Computed values

crystal	symmetry	case	functional	calculated bandgap energy [eV]
IrNiGe2Si2	R-3m	-	PBEsol+DMFT	0.00
Mg2Ge2PSb3	C2	-	PBEsol	0.51
Na5NpO6	C2/m	+2.25% (100) biaxial strain	r2SCAN+D3(BJ)+SOC	1.22
Ga2Al4AsSb5	Pmm2	-	HSE06	1.22
MgCdZn2O4	R3m	-2% uniaxial strain along [0001]	PBEsol	0.45
Ru6Ag6CuNi3	Fmm2	[001]–[100] shear strain: +4.5%	r2SCAN	0.00
VPtSe3Te	Pm	-	HSE06+D3(BJ)	0.00
Pb2Sn2SeS3	Cmmm	+1% uniaxial strain along [001]	r2SCAN+rVV10+SOC	0.00